Computed values

DFT-r2SCAN gives Cd diffusion by exchange with a vacancy in Os-Al compound OsAl [Pm-3m, no. 221] (substitutional on the Os site, paired with V_Os) a Bader charge of Cd (at the transition state) of -0.39 e, a magnetic moment of Cd (at the transition state) of 0 μB, a relaxation volume (at the transition state) of 8.4 Å³, a shortest Cd-Al distance (at the transition state) of 2.71 Å and a shortest Cd-Os distance (at the transition state) of 2.92 Å.